Crystal  Space group  System  Theory  Cubic force at classical thermal amplitudes (% of harmonic)  Percent 4-phonon contribution to τ⁻¹ of heat-carrying phonons  Wigner coherence term as a percentage of total κL
AlBa₃N₃  P6₃/m  calculated at 600 K  DFT (r2SCAN)  27  19  22